We ran ωB97X-D3(BJ) on gaseous Ca(allyl)2⁺ (doublet, cation of: bis(allyl)calcium) and found that its shortest Ca-C distance (center to ligand) is 2.427 Å, its longest Ca-C distance (center to ligand) is 2.854 Å and its allyl-Ca-allyl angle is 119 degrees.